Simulation summary

| formula | symmetry | system | theory | remark | result |
|---|---|---|---|---|---|
| V2Pd3 | I4/mmm | - | DFT-PBEsol | - | cell volume per atom 13.8 Å³/atom |
| Mn3Sn | P63/mmc | (0001)-oriented surface, 8.5 Å thick film | DFT (LDA) | - | DOS near E_F (about ±0.2 eV) 1.589 states/eV per atom; spin polarisation of the electronic states near the Fermi level 22.85 %; largest single-site spin moment (m_max) 2.332 μB |
| Ag5Al7 | Pm | Pt-for-Ag substitution (PtAg) (site 4 of 5), 1 of 10 replaced | r²SCAN+SOC | - | DOS near E_F (about ±0.4 eV) 0.298 states/eV per atom |
| VPd2Au | R3m | (11-20)-oriented surface, 5.5 Å thick film | DFT-r2SCAN | doubtful | average nearest-neighbour interatomic distance 2.577 Å; film thickness t from the outermost nuclear positions 4.124 Å; min. internuclear distance 2.489 Å |
| YIr2 | P63/mmc | Ta-for-Y substitution (TaY), 8.33% Ta substitution | HSE12 | - | DOS near E_F (about ±0.4 eV) 0.381 states/eV per atom |
| L21 MgNi2Sb | - | Ag-for-Ni substitution (AgNi), 1 of 16 replaced | SevenNet-l3i5 (machine-learned potential) | - | energy of substitution 0.62 eV |
| Cd3Zn2Se5 | Cm | - | DFT-HSE06 | - | lattice parameter a 13.95 Å; b 4.202 Å; unit-cell parameter c 10.35 Å; volumetric mass density 5.406 g/cc; average nearest-neighbour interatomic distance 2.545 Å; interaxial angle β in the conventional cell 119.1 ° |
| Pt2Al | Pnma | (100)-oriented surface, 5.4 Å thick film | PET-OMat-S (machine-learned potential) | - | specific surface energy 1.68 J/m^2 |
| Ba8Ag2AsP | C2/m | - | DFT-PBEsol | - | computed electronic band gap 0.00 eV |
| SrRhGe3 | I4mm | (100)-oriented surface, 4.4 Å thick film | HISS | - | work function φ 3.95 eV |
| tetragonal ZnV2O4 | - | Pb-for-vanadium substitution (Pb(V)), 1 of 8 replaced | DFT-PBEsol | doubtful: the cells may be in different spin or electronic states, so their differences needn't come from the stated change | energy of substitution 3.87 eV |
| Tl2GeSe3 | P-1 | vanadium-for-Ge substitution, 1 of 6 replaced | optPBE-vdW | doubtful: it includes the strain energy of another functional's geometry | energy of substitution -1.06 eV |
| Mn6BGe2 | P31m | - | DFT-HSE06 | - | DOS near E_F (about ±0.4 eV) 0.318 states/eV per atom; spin polarisation of the electronic states near the Fermi level -47.81 %; largest single-site spin moment (m_max) 3.667 μB |
| Am2AsP | P4/mmm | - | DFT-r2SCAN | - | bulk modulus B_0 65 GPa |
| ZrNiAl | P-62m | Sc-for-Zr substitution (ScZr), 1 of 9 replaced | PET-OMAD-S (machine-learned potential) | - | energy of substitution -0.01 eV |
| Fe2TlSe2 | I4/mmm | (100)-oriented surface, 3.6 Å thick film | DFT-HSE06 | - | total magnetic moment per atom 1.40 μB per atom |
| Ag2ZnCl4 | I-4 | - | DFT-r2SCAN | - | lattice parameter a 5.713 Å; unit-cell parameter c 10.96 Å |
| WAl | P4/nmm | (100)-oriented surface, 13.0 Å thick film | r²SCAN+SOC | - | DOS near E_F (about ±0.2 eV) 0.520 states/eV per atom |
| Ga5Al3AsSb7 | Pmm2 | neutral Ga on the Al site (GaAl) (site 3 of 3), periodic cell with 32 atoms | DFT-r2SCAN | - | mean outward relaxation of the nearest neighbours around the defect 0.000 Å; maximum change in position of a host atom 0.009 Å |
| Cu3Au-type MnNi3 | - | Sc-for-Ni substitution (ScNi), 1 of 24 replaced | DFT-PBEsol | - | energy of substitution -0.17 eV |
| LaInPo2 | Amm2 | (010)-oriented surface, 8.9 Å thick film | DFT-HSE06 | - | conduction band minimum below the vacuum level 3.52 eV |
| Ba2CoMoO6 | Fm-3m | W substituting for Mo, 1 in 4 | vdW-DF-cx | doubtful: it includes the strain energy of another functional's geometry | energy of substitution -0.79 eV |
| MgB4 (magnesium tetraboride) | Pnma | (001)-oriented surface, 3.7 Å thick film | DFT-HSE06 | - | computed electronic band gap 0.00 eV |
| HfZr2TaSe8 | P2/m | - | DFT-r2SCAN | - | DOS near E_F (about ±0.4 eV) 0.293 states/eV per atom |
| ScRhGe | Pnma | (010) surface, 6.2 Å film | DFT-r2SCAN | - | work function φ 4.17 eV |
| La3Ir7Pt2 | C2/m | - | DFT-r2SCAN | - | DOS near E_F (about ±0.4 eV) 0.744 states/eV per atom |
| KInH | R-3m | Sr substituting for K, 1 in 8 | DFT-HSE06 | - | computed ε(lowest unoccupied) − ε(highest occupied) 0.000 eV |
| K4PbF6 | R-3c | neutral interstitial Cu (Cu(i)), periodic cell with 44 atoms | DFT-r2SCAN | - | total magnetic moment per cell 1 μB; largest single-site spin moment (m_max) 0.298 μB |
| In8Sn | I4/mmm | (001)-oriented surface, 5.0 Å thick film | DFT-r2SCAN | doubtful | work function φ 4.26 eV |
| Ti4TaRu5 | P4/mmm | (110)-oriented surface, 6.5 Å thick film | AM05 | doubtful | DOS near E_F (about ±0.2 eV) 0.766 states/eV per atom |
| Y6RhZn | C2/m | - | DFT-PBEsol | - | DOS near E_F (about ±0.4 eV) 1.223 states/eV per atom |
| Sc2PdCuAl4 | Amm2 | Ti-for-Sc substitution (TiSc) (next to 10 Al and 3 Cu), 1 of 8 replaced | HSEsol | - | DOS near E_F (about ±0.4 eV) 0.265 states/eV per atom |